| crystal | space group | case | theory | result |
|---|---|---|---|---|
| Mg14AgSb | P-6m2 | -1% uniaxial strain along [0001] | r2SCAN | density of states N(E) averaged over approximately E$_F$ ± 0.4 eV 0.351 states/eV per atom; E$_{strain}$ 0.629 meV per atom; uniaxial stress σ (positive in tension) -0.862 GPa |
| monoclinic Sn$_4$S$_2$TeSe | #6 | at 6 GPa | PBEsol | longest Se–X distance (X = first-shell neighbor) 2.762 Å; relative volume variation -11.65 % |